1. pair of bare Ru(0001) and, as its reference, amorphous SiO₂ with 4.1 OH/nm², initial uptake of tricarbonyl(1,3-cyclohexadiene)ruthenium after the inhibitor (dimethylamino)trimethylsilane (100 Pa; a layer with a one-molecule gap in each cell wherever it stays), partial pressure of the precursor: 10 Pa: transition-state theory on rev-vdW-DF2//r2SCAN+rVV10 (no better than guessing on published processes) (remark: this method missed its lab check on sticking probabilities; first steps on ideal surfaces, not a film's selectivity; one patch of a glass that a learned potential made; the limits are for a further step that takes 1 s or no time; the slab has a lower form; this approach missed its lab check on selectivity; uptake on Ru(0001) may be too high; uptake on SiO2 is rough) lower bound on the orders of magnitude by which uptake is faster on Ru(0001) than on SiO₂ at 150 °C 18.8, lower bound on the orders of magnitude by which uptake is faster on Ru(0001) than on SiO₂ at 250 °C 16.0, maximum log10 ratio of uptake rates, Ru(0001) over SiO₂, at 150 °C (upper bound) 23.4, maximum log10 ratio of uptake rates, Ru(0001) over SiO₂, at 250 °C (upper bound) 22.6